Simulation summary

iron-doped 2H-MoS₂ (P63/mmc) at a doping level of 7.7×10²⁰ atoms/cm³ (4.17% Mo-site substitution), bulk van der Waals crystal, ordered neutral dopants, lattice fixed at undoped-host r2SCAN+rVV10 values, mm2 (C2v) site, without spin-orbit coupling by r2SCAN on r2SCAN+rVV10 geometries (remark: not checked against measurements; another form is close in energy, and other methods may prefer it) => energy of the conduction valley at K relative to the band edge (undoped host) 0.065 eV, change on doping in the energy of the conduction valley at K relative to the band edge -0.035 eV